Relaxed structures from a DFT study of Mn on Ga's site next to a vacancy of N in GaN (P63mc)

They can include metastable forms and reference structures, such as a clean host or a free molecule. Learned potentials proposed many of the starting structures, and made any amorphous part.

A periodic cell (Ga149MnN149, charge +1, net moment 4 μB), relaxed in HSE06:
299
Lattice="15.9242 0 0 -7.9621 13.7908 0 0 0 15.534" pbc="T T T"
Ga -0.015 1.815 0.013
Ga 3.198 1.815 0.013
Ga 6.376 1.837 0.001
Ga 9.554 1.839 -0.001
Ga 12.732 1.837 0.001
Ga -1.634 4.603 0.013
Ga 4.818 4.603 0.013
Ga 7.971 4.599 0.001
Ga 11.136 4.599 0.001
Ga -3.187 7.364 -0.001
Ga 6.37 7.364 -0.001
Ga -1.596 10.113 -0.001
Ga 4.78 10.113 -0.001
Ga -6.37 12.869 0.001
Ga -3.181 12.864 0
Ga 6.365 12.864 0
N 1.592 4.567 1.876
N 0.011 7.34 1.92
N 3.172 7.34 1.92
N -3.182 7.353 1.948
N 6.365 7.353 1.948
N -1.589 10.105 1.949
N 1.592 10.11 1.946
N 4.773 10.105 1.949
N -0.005 1.825 1.958
N 3.188 1.825 1.958
N 6.37 1.836 1.954
N 9.554 1.838 1.952
N 12.737 1.836 1.954
N -1.603 4.594 1.956
N 4.786 4.594 1.956
N 7.963 4.597 1.953
N 11.144 4.597 1.953
N 9.554 7.355 1.95
N -4.777 10.111 1.951
N 7.96 10.111 1.951
N -6.37 12.867 1.953
N -3.183 12.865 1.952
N 0 12.868 1.951
N 3.183 12.868 1.951
N 6.366 12.864 1.952
Ga 1.592 0.909 2.596
Ga 4.786 0.909 2.594
Ga 7.964 0.916 2.589
Ga 11.144 0.916 2.589
Ga 14.322 0.909 2.594
Ga -0.022 3.658 2.576
Ga 3.205 3.658 2.576
Ga 6.38 3.672 2.595
Ga 9.554 3.675 2.591
Ga 12.728 3.672 2.595
Ga -1.597 6.431 2.584
Ga 1.592 6.427 2.565
Ga 4.78 6.431 2.584
Ga 7.963 6.435 2.588
Ga 11.145 6.435 2.588
Ga -3.186 9.193 2.589
Ga 0.003 9.192 2.58
Ga 3.18 9.192 2.58
Ga 6.37 9.193 2.589
Ga 9.554 9.193 2.588
Ga -4.777 11.948 2.59
Ga -1.59 11.947 2.589
Ga 4.773 11.947 2.589
Ga 7.96 11.948 2.59
Ga 1.592 11.952 2.588
N 1.592 0.918 4.545
N 4.778 0.917 4.545
N 7.962 0.917 4.541
N 11.146 0.917 4.541
N 14.33 0.917 4.545
N 0.003 3.677 4.526
N 3.18 3.677 4.526
N 6.369 3.676 4.545
N 9.554 3.676 4.543
N 12.739 3.676 4.545
N -1.589 6.434 4.533
N 1.592 6.419 4.514
N 4.773 6.434 4.534
N 7.96 6.435 4.54
N 11.147 6.435 4.54
N -3.185 9.192 4.54
N 0.001 9.184 4.531
N 3.182 9.184 4.531
N 6.368 9.192 4.54
N 9.554 9.193 4.54
N -1.592 11.947 4.54
N 1.592 11.947 4.539
N 4.775 11.947 4.54
N -4.778 11.951 4.542
N 7.961 11.951 4.542
Ga -0.001 1.835 5.178
Ga 3.185 1.835 5.178
Ga 6.371 1.836 5.181
Ga 9.554 1.837 5.178
Ga 12.737 1.836 5.181
Ga -1.592 4.595 5.175
Ga 1.592 4.589 5.178
Ga 4.776 4.595 5.175
Ga 7.962 4.597 5.179
Ga 11.145 4.597 5.179
Ga 0.001 7.348 5.172
Ga 3.182 7.348 5.172
Ga -3.185 7.354 5.176
Ga 6.369 7.354 5.176
Ga 9.554 7.355 5.176
Ga -4.778 10.112 5.177
Ga -1.592 10.109 5.174
Ga 1.592 10.109 5.172
Ga 4.775 10.109 5.174
Ga 7.962 10.112 5.177
Ga -6.37 12.868 5.18
Ga -3.185 12.867 5.179
Ga 0 12.869 5.177
Ga 3.184 12.869 5.177
Ga 6.368 12.867 5.179
N 0 1.843 7.133
N 3.183 1.843 7.133
N 6.368 1.839 7.133
N 9.554 1.839 7.13
N 12.739 1.839 7.133
N -1.589 4.596 7.13
N 1.592 4.596 7.13
N 4.772 4.596 7.13
N 7.961 4.597 7.131
N 11.147 4.597 7.131
N -3.183 7.354 7.129
N 0.003 7.351 7.126
N 3.18 7.351 7.126
N 6.366 7.354 7.129
N 9.554 7.355 7.129
N -4.778 10.114 7.13
N -1.591 10.111 7.127
N 1.592 10.111 7.126
N 4.774 10.111 7.127
N 7.961 10.114 7.13
N -6.37 12.874 7.133
N -3.186 12.872 7.132
N -0.001 12.871 7.129
N 3.184 12.871 7.129
N 6.369 12.872 7.132
Ga 1.592 0.921 7.769
Ga 4.776 0.92 7.767
Ga 7.962 0.919 7.765
Ga 11.146 0.919 7.765
Ga 14.331 0.92 7.767
Ga 0.001 3.679 7.774
Ga 3.183 3.679 7.774
Ga 6.369 3.678 7.765
Ga 9.554 3.677 7.765
Ga 12.738 3.678 7.765
Ga -1.593 6.436 7.764
Ga 1.592 6.433 7.768
Ga 4.776 6.436 7.764
Ga 7.962 6.436 7.764
Ga 11.146 6.436 7.764
Ga -3.186 9.194 7.763
Ga 0 9.193 7.762
Ga 3.184 9.193 7.762
Ga 6.369 9.194 7.763
Ga 9.554 9.194 7.764
Ga -4.778 11.952 7.766
Ga -1.593 11.952 7.763
Ga 1.592 11.952 7.762
Ga 4.776 11.952 7.763
Ga 7.961 11.952 7.766
N 1.592 0.926 9.727
N 4.773 0.924 9.723
N 7.961 0.921 9.719
N 11.147 0.921 9.719
N 14.334 0.924 9.723
N 0.005 3.686 9.737
N 3.178 3.686 9.737
N 6.367 3.68 9.72
N 9.554 3.679 9.718
N 12.74 3.68 9.72
N -1.591 6.438 9.723
N 1.592 6.436 9.731
N 4.774 6.438 9.723
N 7.961 6.438 9.718
N 11.147 6.438 9.718
N -3.186 9.196 9.717
N 0 9.194 9.719
N 3.184 9.194 9.719
N 6.369 9.196 9.717
N 9.554 9.196 9.718
N -4.779 11.955 9.72
N -1.594 11.954 9.717
N 1.592 11.954 9.716
N 4.777 11.954 9.717
N 7.962 11.955 9.72
Ga -1.596 10.117 10.349
Ga 1.592 10.119 10.348
Ga 4.779 10.117 10.349
Ga -0.001 1.841 10.362
Ga 3.184 1.841 10.362
Ga 6.37 1.84 10.354
Ga 9.554 1.84 10.353
Ga 12.738 1.84 10.354
Ga -1.598 4.599 10.355
Ga 1.592 4.606 10.374
Ga 4.781 4.599 10.355
Ga 7.963 4.599 10.351
Ga 11.145 4.599 10.351
Ga -3.188 7.359 10.351
Ga -0.001 7.359 10.351
Ga 3.185 7.359 10.351
Ga 6.372 7.359 10.351
Ga 9.554 7.358 10.352
Ga -4.779 10.116 10.352
Ga 7.963 10.116 10.352
Ga -6.37 12.874 10.356
Ga -3.186 12.873 10.353
Ga -0.001 12.874 10.351
Ga 3.184 12.874 10.351
Ga 6.37 12.873 10.353
N 6.369 1.842 12.309
N 9.554 1.841 12.307
N 12.738 1.842 12.309
N 0 1.851 12.323
N 3.184 1.851 12.323
N -1.598 4.602 12.314
N 4.781 4.602 12.314
N 7.963 4.601 12.305
N 11.145 4.601 12.305
N -3.185 7.359 12.307
N 0.001 7.362 12.323
N 3.182 7.362 12.323
N 6.369 7.359 12.307
N 9.554 7.358 12.307
N -4.779 10.117 12.307
N -1.595 10.117 12.305
N 1.592 10.119 12.303
N 4.778 10.117 12.305
N 7.962 10.117 12.307
N -6.37 12.879 12.311
N -3.187 12.875 12.308
N -0.001 12.874 12.306
N 3.185 12.874 12.306
N 6.37 12.875 12.308
N 1.592 4.622 12.38
Ga 4.782 0.92 12.945
Ga 7.963 0.921 12.942
Ga 11.145 0.921 12.942
Ga 14.326 0.92 12.945
Ga 6.38 3.678 12.944
Ga 9.554 3.679 12.941
Ga 12.728 3.678 12.944
Ga -1.602 6.439 12.938
Ga 4.785 6.439 12.938
Ga 7.964 6.438 12.941
Ga 11.144 6.438 12.941
Ga -3.188 9.199 12.94
Ga -0.002 9.212 12.935
Ga 3.186 9.212 12.935
Ga 6.372 9.199 12.94
Ga 9.554 9.197 12.941
Ga -4.778 11.955 12.943
Ga -1.594 11.957 12.94
Ga 1.592 11.96 12.939
Ga 4.777 11.957 12.94
Ga 7.962 11.955 12.943
Ga 1.592 0.923 12.951
Ga -0.024 3.682 12.954
Ga 3.207 3.682 12.954
Ga 1.592 6.476 12.958
N 1.592 0.928 14.905
N 4.785 0.913 14.898
N 7.963 0.918 14.896
N 11.144 0.918 14.896
N 14.323 0.913 14.898
N -0.054 3.678 14.933
N 3.238 3.678 14.933
N 6.386 3.678 14.897
N 9.554 3.677 14.895
N 12.722 3.678 14.897
N -1.575 6.436 14.892
N 4.759 6.436 14.893
N 7.957 6.438 14.896
N 11.151 6.438 14.896
N -3.184 9.195 14.894
N 0.008 9.19 14.889
N 3.175 9.19 14.889
N 6.367 9.195 14.894
N 9.554 9.195 14.895
N -1.589 11.947 14.894
N 4.772 11.947 14.894
N -4.777 11.954 14.897
N 1.592 11.952 14.893
N 7.961 11.954 14.897
Mn 1.592 4.505 15.49
Ga 0.013 7.36 15.507
Ga 3.17 7.36 15.508
Ga 9.554 7.359 15.532
Ga -4.78 10.115 15.532
Ga 1.592 10.122 15.531
Ga 7.963 10.115 15.532
Ga 0 12.872 15.532
Ga 3.183 12.872 15.532

A periodic cell (Ga149MnN149, net moment 5 μB), relaxed in HSE06:
299
Lattice="15.9242 0 0 -7.9621 13.7908 0 0 0 15.534" pbc="T T T"
Ga 7.965 4.596 0.001
Ga 11.143 4.596 0.001
Ga -3.18 7.356 0.001
Ga 6.364 7.356 0.001
Ga 9.554 7.356 -0.001
Ga -4.778 10.114 -0.001
Ga -1.594 10.109 0.002
Ga 1.592 10.118 0.003
Ga 4.778 10.109 0.002
Ga 7.962 10.114 -0.001
Ga -3.185 12.87 -0.001
Ga -0.001 12.872 -0.001
Ga 3.185 12.872 -0.001
Ga 6.368 12.87 -0.001
N 0.011 7.353 1.94
N 3.172 7.353 1.94
N -0.001 1.842 1.951
N 3.185 1.842 1.951
N 6.37 1.839 1.951
N 9.554 1.839 1.952
N 12.738 1.839 1.951
N -1.597 4.596 1.952
N 1.592 4.614 2.008
N 4.78 4.596 1.952
N 7.963 4.598 1.954
N 11.145 4.598 1.954
N -3.181 7.355 1.951
N 6.365 7.355 1.951
N 9.554 7.355 1.952
N -4.777 10.112 1.952
N -1.591 10.111 1.952
N 1.592 10.115 1.952
N 4.774 10.111 1.952
N 7.96 10.112 1.952
N -6.37 12.872 1.951
N -3.185 12.87 1.952
N 0 12.871 1.952
N 3.184 12.871 1.952
N 6.368 12.87 1.952
Ga 1.592 0.925 2.583
Ga 4.773 0.923 2.584
Ga 7.96 0.921 2.587
Ga 11.147 0.921 2.587
Ga 14.335 0.923 2.584
Ga 0.01 3.686 2.583
Ga 3.173 3.686 2.583
Ga 6.368 3.677 2.588
Ga 9.554 3.677 2.589
Ga 12.739 3.677 2.588
Ga -1.591 6.429 2.583
Ga 1.592 6.426 2.614
Ga 4.774 6.429 2.582
Ga 7.961 6.435 2.587
Ga 11.147 6.435 2.587
Ga -3.185 9.193 2.589
Ga 0.002 9.195 2.587
Ga 3.182 9.195 2.587
Ga 6.369 9.193 2.589
Ga 9.554 9.194 2.588
Ga -4.779 11.954 2.586
Ga -1.593 11.953 2.588
Ga 1.592 11.956 2.59
Ga 4.777 11.953 2.588
Ga 7.962 11.953 2.586
N 1.592 0.92 4.54
N 4.777 0.918 4.54
N 7.962 0.919 4.54
N 11.146 0.919 4.54
N 14.33 0.918 4.54
N -0.005 3.676 4.548
N 3.189 3.676 4.548
N 6.37 3.678 4.542
N 9.554 3.678 4.542
N 12.738 3.678 4.542
N -1.59 6.438 4.538
N 4.773 6.438 4.538
N 7.961 6.437 4.541
N 11.147 6.437 4.541
N -3.185 9.194 4.541
N -0.001 9.193 4.539
N 3.184 9.193 4.539
N 6.369 9.194 4.541
N 9.554 9.194 4.541
N -4.778 11.951 4.54
N -1.592 11.951 4.541
N 1.592 11.951 4.542
N 4.776 11.951 4.541
N 7.961 11.951 4.54
N 1.592 6.447 4.563
Ga -0.001 1.84 5.175
Ga 3.185 1.84 5.175
Ga 6.368 1.839 5.175
Ga 9.554 1.839 5.176
Ga 12.74 1.839 5.175
Ga -1.592 4.596 5.177
Ga 1.592 4.595 5.171
Ga 4.776 4.596 5.177
Ga 7.961 4.597 5.176
Ga 11.146 4.597 5.176
Ga -3.184 7.355 5.175
Ga -0.002 7.358 5.185
Ga 3.186 7.358 5.185
Ga 6.368 7.355 5.175
Ga 9.554 7.355 5.176
Ga -4.778 10.114 5.176
Ga -1.593 10.114 5.177
Ga 1.592 10.113 5.177
Ga 4.777 10.114 5.177
Ga 7.962 10.114 5.176
Ga -6.37 12.873 5.174
Ga -3.186 12.872 5.175
Ga -0.001 12.872 5.177
Ga 3.185 12.872 5.177
Ga 6.369 12.872 5.175
N -0.001 1.838 7.131
N 3.185 1.838 7.131
N 6.369 1.839 7.128
N 9.554 1.839 7.13
N 12.738 1.839 7.128
N -1.593 4.599 7.133
N 1.592 4.598 7.131
N 4.777 4.599 7.133
N 7.962 4.598 7.129
N 11.146 4.598 7.129
N -3.185 7.355 7.13
N -0.002 7.357 7.138
N 3.186 7.357 7.138
N 6.369 7.355 7.13
N 9.554 7.355 7.13
N -4.778 10.113 7.13
N -1.592 10.113 7.131
N 1.592 10.112 7.132
N 4.776 10.113 7.131
N 7.961 10.113 7.13
N -6.37 12.87 7.128
N -3.185 12.871 7.129
N -0.001 12.871 7.13
N 3.184 12.871 7.13
N 6.369 12.871 7.129
Ga 1.592 0.919 7.763
Ga 4.777 0.919 7.764
Ga 7.961 0.92 7.765
Ga 11.147 0.92 7.765
Ga 14.331 0.919 7.764
Ga 0.001 3.678 7.765
Ga 3.183 3.678 7.764
Ga 6.37 3.677 7.764
Ga 9.554 3.678 7.765
Ga 12.738 3.677 7.764
Ga -1.594 6.436 7.768
Ga 1.592 6.434 7.765
Ga 4.778 6.436 7.768
Ga 7.962 6.436 7.765
Ga 11.146 6.436 7.765
Ga -3.186 9.194 7.765
Ga -0.001 9.195 7.769
Ga 3.185 9.195 7.769
Ga 6.369 9.194 7.765
Ga 9.554 9.194 7.765
Ga -4.778 11.953 7.765
Ga -1.594 11.953 7.765
Ga 1.592 11.953 7.765
Ga 4.777 11.953 7.765
Ga 7.962 11.953 7.765
N 1.592 0.918 9.715
N 4.778 0.919 9.716
N 7.962 0.919 9.719
N 11.146 0.919 9.719
N 14.33 0.919 9.717
N 0.001 3.679 9.722
N 3.182 3.679 9.722
N 6.37 3.677 9.716
N 9.554 3.678 9.718
N 12.737 3.677 9.716
N -1.592 6.438 9.723
N 1.592 6.435 9.724
N 4.775 6.438 9.723
N 7.961 6.436 9.719
N 11.147 6.436 9.719
N -3.185 9.194 9.72
N 0 9.193 9.725
N 3.184 9.193 9.725
N 6.369 9.194 9.72
N 9.554 9.194 9.719
N -4.778 11.952 9.718
N -1.593 11.951 9.719
N 1.592 11.952 9.719
N 4.776 11.951 9.719
N 7.961 11.952 9.718
Ga 0 1.836 10.351
Ga 3.184 1.836 10.351
Ga 6.369 1.839 10.355
Ga 9.554 1.839 10.354
Ga 12.739 1.839 10.355
Ga -1.595 4.595 10.352
Ga 1.592 4.597 10.359
Ga 4.779 4.595 10.352
Ga 7.962 4.596 10.354
Ga 11.146 4.596 10.354
Ga -3.186 7.356 10.356
Ga 0.001 7.354 10.352
Ga 3.183 7.354 10.352
Ga 6.37 7.356 10.355
Ga 9.554 7.355 10.354
Ga -4.778 10.114 10.354
Ga -1.595 10.114 10.355
Ga 1.592 10.116 10.355
Ga 4.778 10.114 10.355
Ga 7.962 10.114 10.354
Ga -6.37 12.872 10.354
Ga -3.186 12.872 10.354
Ga -0.001 12.873 10.354
Ga 3.185 12.873 10.354
Ga 6.37 12.872 10.354
N 0 1.834 12.299
N 3.184 1.834 12.299
N 6.368 1.839 12.307
N 9.554 1.839 12.308
N 12.739 1.839 12.307
N -1.599 4.599 12.299
N 1.592 4.604 12.331
N 4.783 4.599 12.298
N 7.963 4.598 12.306
N 11.145 4.598 12.306
N -3.183 7.355 12.31
N 0.005 7.354 12.323
N 3.179 7.354 12.322
N 6.367 7.355 12.31
N 9.554 7.355 12.309
N -4.777 10.112 12.308
N -1.592 10.111 12.31
N 1.592 10.115 12.309
N 4.776 10.112 12.31
N 7.961 10.112 12.308
N -6.37 12.87 12.307
N -3.185 12.87 12.307
N -0.001 12.871 12.308
N 3.185 12.871 12.308
N 6.368 12.87 12.307
Ga 1.592 0.921 12.944
Ga 4.775 0.919 12.946
Ga 7.961 0.921 12.944
Ga 11.147 0.921 12.944
Ga 14.333 0.919 12.946
Ga 6.371 3.677 12.945
Ga 9.554 3.678 12.944
Ga 12.737 3.677 12.945
Ga -1.596 6.428 12.942
Ga 1.592 6.44 12.942
Ga 4.78 6.428 12.942
Ga 7.962 6.434 12.943
Ga 11.146 6.434 12.943
Ga -3.186 9.194 12.944
Ga 0 9.2 12.942
Ga 3.183 9.2 12.943
Ga 6.37 9.194 12.944
Ga 9.554 9.194 12.944
Ga -4.778 11.953 12.944
Ga -1.594 11.953 12.944
Ga 1.592 11.956 12.944
Ga 4.777 11.953 12.944
Ga 7.962 11.953 12.944
Ga -0.017 3.668 12.953
Ga 3.201 3.667 12.953
N 1.592 0.922 14.895
N 4.78 0.911 14.897
N 7.963 0.917 14.897
N 11.145 0.917 14.897
N 14.328 0.911 14.897
N -0.055 3.662 14.872
N 3.239 3.662 14.872
N 6.385 3.679 14.896
N 9.554 3.678 14.896
N 12.723 3.679 14.896
N -1.573 6.433 14.895
N 4.756 6.434 14.895
N 7.957 6.437 14.898
N 11.151 6.437 14.898
N -3.183 9.192 14.897
N 0.01 9.182 14.896
N 3.174 9.182 14.896
N 6.367 9.192 14.897
N 9.554 9.193 14.897
N -1.589 11.944 14.898
N 1.592 11.95 14.897
N 4.772 11.944 14.897
N -4.778 11.95 14.897
N 7.961 11.95 14.897
Ga 6.367 1.839 15.53
Ga 9.554 1.839 15.532
Ga 12.74 1.839 15.53
Ga 0 1.856 15.527
Ga 3.183 1.856 15.527
Ga -1.595 4.58 15.532
Ga 4.779 4.58 15.532
Mn 1.592 4.728 15.484
Ga 0.02 7.348 15.526
Ga 3.161 7.347 15.524
Ga -6.37 12.878 15.531

A periodic cell (Ga149MnN149, charge -1, net moment 4 μB), relaxed in HSE06:
299
Lattice="15.9242 0 0 -7.9621 13.7908 0 0 0 15.534" pbc="T T T"
Ga 9.56 7.35 0.003
Ga -3.184 7.356 -0.001
Ga 6.371 7.351 0.001
Ga -4.799 10.138 0.007
Ga -1.605 10.12 0.001
Ga 4.773 10.11 0.001
Ga 7.956 10.099 0.008
Ga -3.224 12.881 0.002
Ga -6.469 12.97 0.047
N 3.162 1.822 1.9
N 6.361 1.835 1.947
N 12.746 1.829 1.948
N -1.586 4.588 1.948
N 1.594 4.599 1.942
N 0.023 1.814 1.981
N 9.553 1.834 1.952
N 4.777 4.591 1.95
N 7.963 4.591 1.952
N 11.151 4.59 1.952
N -3.183 7.349 1.954
N 6.368 7.345 1.956
N 9.556 7.347 1.957
N -0.001 7.355 1.95
N 3.185 7.354 1.952
N -4.777 10.1 1.961
N -1.596 10.112 1.955
N 1.589 10.112 1.953
N 4.774 10.106 1.957
N 7.957 10.094 1.963
N -6.371 12.827 2.018
N -3.191 12.865 1.956
N -0.005 12.87 1.952
N 3.181 12.867 1.952
N 6.365 12.854 1.957
Ga 1.581 0.896 2.594
Ga 4.756 0.918 2.564
Ga 7.957 0.918 2.582
Ga 11.155 0.918 2.579
Ga 14.36 0.917 2.565
Ga 0.008 3.641 2.557
Ga 3.173 3.661 2.558
Ga 6.367 3.673 2.583
Ga 9.559 3.673 2.584
Ga 12.751 3.666 2.577
Ga -1.588 6.421 2.579
Ga 1.59 6.428 2.58
Ga 4.773 6.429 2.586
Ga 7.962 6.429 2.588
Ga 11.151 6.427 2.587
Ga -3.186 9.185 2.589
Ga -0.003 9.191 2.586
Ga 3.181 9.191 2.587
Ga 6.365 9.184 2.592
Ga 9.553 9.187 2.595
Ga -4.778 11.935 2.602
Ga 4.776 11.949 2.587
Ga 7.951 11.934 2.604
Ga -1.599 11.952 2.587
Ga 1.589 11.952 2.586
N 4.774 0.918 4.527
N 7.96 0.918 4.538
N 11.146 0.917 4.538
N 14.33 0.911 4.54
N 0.002 3.676 4.533
N 3.185 3.669 4.523
N 6.371 3.675 4.537
N 9.555 3.675 4.54
N 12.741 3.673 4.537
N -1.592 6.433 4.537
N 1.592 6.435 4.537
N 4.776 6.433 4.54
N 7.962 6.432 4.543
N 11.148 6.432 4.542
N -3.185 9.189 4.545
N -0.002 9.193 4.541
N 3.182 9.192 4.542
N 6.367 9.188 4.548
N 4.773 11.947 4.545
N -1.594 11.951 4.543
N 1.589 11.951 4.541
N 1.603 0.909 4.559
N 9.554 9.189 4.55
N -4.77 11.941 4.558
N 7.955 11.941 4.56
Ga 0.001 1.834 5.159
Ga 3.184 1.835 5.175
Ga 6.365 1.835 5.167
Ga 9.555 1.836 5.172
Ga 12.745 1.833 5.168
Ga -1.587 4.59 5.166
Ga 1.59 4.59 5.161
Ga 4.773 4.591 5.165
Ga 7.963 4.593 5.175
Ga 11.151 4.592 5.173
Ga -3.182 7.35 5.176
Ga -0.001 7.352 5.171
Ga 3.182 7.352 5.173
Ga 6.368 7.35 5.178
Ga 9.556 7.351 5.179
Ga -4.776 10.107 5.187
Ga -1.595 10.112 5.178
Ga 1.59 10.112 5.176
Ga 4.775 10.111 5.178
Ga 7.96 10.107 5.187
Ga -6.369 12.863 5.178
Ga -3.187 12.872 5.177
Ga -0.002 12.871 5.175
Ga 3.184 12.87 5.174
Ga 6.367 12.87 5.18
N 0 1.839 7.122
N 3.189 1.841 7.129
N 6.37 1.839 7.124
N 9.554 1.839 7.127
N 12.739 1.838 7.126
N -1.592 4.598 7.124
N 1.594 4.599 7.119
N 4.779 4.598 7.121
N 7.964 4.597 7.129
N 11.148 4.597 7.128
N -3.185 7.357 7.131
N -0.001 7.357 7.127
N 3.185 7.357 7.127
N 6.371 7.355 7.131
N 9.556 7.355 7.134
N -4.778 10.114 7.141
N -1.595 10.115 7.133
N 1.591 10.114 7.13
N 4.777 10.113 7.132
N 7.963 10.112 7.141
N -6.37 12.87 7.134
N -3.187 12.873 7.133
N -0.002 12.872 7.13
N 3.183 12.871 7.129
N 6.37 12.87 7.136
Ga 1.591 0.921 7.759
Ga 4.778 0.921 7.765
Ga 7.962 0.921 7.763
Ga 11.149 0.92 7.763
Ga 14.334 0.921 7.762
Ga 0.001 3.676 7.756
Ga 3.185 3.681 7.757
Ga 6.369 3.678 7.76
Ga 9.557 3.677 7.764
Ga 12.742 3.677 7.761
Ga -1.592 6.435 7.763
Ga 1.591 6.436 7.759
Ga 4.777 6.436 7.762
Ga 7.963 6.436 7.767
Ga 11.148 6.435 7.767
Ga -3.186 9.195 7.772
Ga -0.002 9.194 7.766
Ga 3.184 9.195 7.766
Ga 6.369 9.195 7.77
Ga 9.555 9.194 7.774
Ga -4.782 11.956 7.776
Ga -1.595 11.954 7.768
Ga 1.591 11.953 7.767
Ga 4.777 11.953 7.767
Ga 7.965 11.955 7.775
N 1.595 0.93 9.711
N 4.781 0.922 9.716
N 7.963 0.922 9.717
N 11.148 0.921 9.716
N 14.335 0.923 9.715
N 0.001 3.683 9.709
N 3.188 3.689 9.707
N 6.372 3.681 9.713
N 9.557 3.679 9.718
N 12.741 3.68 9.713
N -1.594 6.441 9.716
N 1.592 6.443 9.712
N 4.779 6.443 9.714
N 7.964 6.439 9.72
N 11.148 6.438 9.721
N -3.19 9.201 9.726
N -0.003 9.199 9.72
N 3.184 9.198 9.719
N 6.372 9.2 9.722
N 9.556 9.198 9.727
N -4.786 11.964 9.733
N -1.596 11.956 9.722
N 1.59 11.955 9.72
N 4.776 11.954 9.719
N 7.971 11.962 9.731
Ga 3.187 1.85 10.341
Ga 1.592 4.603 10.348
Ga 4.78 4.604 10.349
Ga 0.004 1.845 10.357
Ga 6.371 1.843 10.353
Ga 9.557 1.84 10.356
Ga 12.743 1.841 10.354
Ga -1.59 4.599 10.353
Ga 7.965 4.599 10.354
Ga 11.151 4.598 10.356
Ga -3.185 7.36 10.36
Ga -0.001 7.358 10.355
Ga 3.184 7.359 10.353
Ga 6.372 7.361 10.356
Ga 9.557 7.359 10.36
Ga -4.781 10.126 10.368
Ga -1.595 10.118 10.36
Ga 1.591 10.116 10.357
Ga 4.777 10.117 10.358
Ga 7.964 10.122 10.363
Ga -6.372 12.9 10.386
Ga -3.19 12.876 10.362
Ga -0.002 12.875 10.357
Ga 3.185 12.874 10.358
Ga 6.37 12.875 10.358
N 6.374 1.845 12.306
N 9.556 1.84 12.308
N 12.739 1.842 12.299
N -0.002 1.852 12.303
N 3.208 1.868 12.282
N -1.595 4.606 12.299
N 1.598 4.61 12.291
N 4.789 4.613 12.299
N 7.967 4.601 12.307
N 11.15 4.6 12.308
N -3.187 7.366 12.312
N -0.003 7.362 12.307
N 3.187 7.362 12.305
N 6.376 7.363 12.308
N 9.557 7.361 12.312
N -4.786 10.136 12.322
N -1.598 10.12 12.312
N 1.589 10.117 12.309
N 4.777 10.115 12.309
N 7.966 10.125 12.312
N -3.194 12.878 12.314
N -0.006 12.875 12.31
N 3.183 12.873 12.309
N 6.368 12.868 12.3
N -6.375 12.935 12.353
Ga 4.776 0.93 12.935
Ga 7.962 0.924 12.946
Ga 11.154 0.923 12.949
Ga 3.19 3.702 12.934
Ga 6.372 3.684 12.941
Ga 9.56 3.679 12.945
Ga 12.748 3.676 12.944
Ga -1.594 6.437 12.949
Ga 1.592 6.441 12.944
Ga 4.781 6.446 12.943
Ga 7.965 6.44 12.946
Ga 11.149 6.437 12.947
Ga -0.005 9.198 12.947
Ga 3.184 9.198 12.946
Ga 6.373 9.203 12.948
Ga -1.603 11.96 12.95
Ga 1.59 11.957 12.947
Ga 14.334 0.917 12.956
Ga 1.615 1.012 13.029
Ga 0.004 3.69 12.962
Ga -3.194 9.206 12.952
Ga 9.552 9.202 12.953
Ga -4.799 11.981 12.976
Ga 4.78 11.956 12.95
Ga 7.962 11.97 12.963
N 4.738 0.93 14.887
N 7.947 0.924 14.899
N 11.147 0.921 14.9
N 14.324 0.876 14.874
N 0.026 3.699 14.876
N 3.202 3.716 14.88
N 6.373 3.681 14.894
N 9.559 3.676 14.897
N 12.749 3.67 14.894
N -1.597 6.435 14.9
N 4.78 6.443 14.896
N 7.965 6.433 14.899
N 11.149 6.43 14.899
N 1.596 6.456 14.893
N -3.201 9.206 14.904
N -0.011 9.201 14.899
N 3.178 9.196 14.898
N 6.362 9.182 14.9
N 9.552 9.185 14.905
N 4.761 11.937 14.9
N 7.934 11.908 14.902
N -4.834 11.989 14.925
N -1.616 11.963 14.902
N 1.579 11.956 14.899
Mn 0.271 1.649 15.431
Ga 3.086 1.842 15.441
Ga 6.344 1.842 15.528
Ga 9.556 1.836 15.531
Ga 12.786 1.821 15.522
Ga -1.557 4.563 15.522
Ga 1.581 4.6 15.514
Ga 4.783 4.604 15.531
Ga 7.968 4.593 15.532
Ga 11.163 4.586 15.531
Ga -0.004 7.354 15.528
Ga 3.184 7.358 15.531
Ga 1.586 10.116 15.532
Ga -0.015 12.875 15.532
Ga 3.183 12.872 15.53
Ga 6.365 12.87 15.53
